Simulation summary

With binary-encounter-Bethe (BEB) theory on Hartree-Fock orbitals with an ωB97M-V threshold, we obtain for gaseous InMe(AsH3) (name: (arsine)(methyl)indium) (remark: not checked against measurements) a total EI cross section (50 eV) of 12.9 Å², a total EI cross section (70 eV) of 13.0 Å², a total EI cross section (100 eV) of 12.3 Å², a total EI cross section (200 eV) of 9.45 Å², a total EI cross section (500 eV) of 5.50 Å² and a total EI cross section (1000 eV) of 3.34 Å².